Simulation summary

We ran r²SCAN+rVV10 on a surface Zn atom (bonded to O and 2 F, and to 2 F of the adsorbate; 2.7 Å below the adsorbate-free surface's top heavy atom) beside reacted F2 (split into 2 × F (on Zn)) on fluorinated wurtzite ZnO(10-10), with 11.9 F per nm² (coverage 0.75 per nm²) (remark: the surface is metastable, as it has a lower form; other products may be lower) and found that its Zn–O bond length is 1.95 Å, its minimum Zn–F bond length is 1.96 Å, its distance from Zn to its farthest bonded F neighbor is 2.01 Å, its d_min(Zn_surf–F_ads) is 2.00 Å and its longest Zn–F bond length to the adsorbate is 2.06 Å.